DFT results

| crystal | symmetry | system | functional | VBM depth below vacuum [eV] |
|---|---|---|---|---|
| Sb6S2Se2Te5 | C2/m | sheet, 2 layers | rVV10 | 5.2 |